Simulation summary

1. isolated Au adatom on Cu(100) under 1.5% biaxial compressive strain: transition-state theory on PBEsol with r²SCAN+rVV10's prefactor (remark: not checked against measurements) rate per path of hopping in the easiest direction (25 °C) 300 s⁻¹, rate per path of hopping in the easiest direction (100 °C) 28000 s⁻¹, rate per path of hopping in the easiest direction (250 °C) 5e+06 s⁻¹, rate per path of hopping in the easiest direction (400 °C) 8.8e+07 s⁻¹